DFT results

crystal  symmetry  functional  bulk modulus [GPa]
IrNi5PtAg  No. 24  PET-OMat-S (machine-learned potential)  191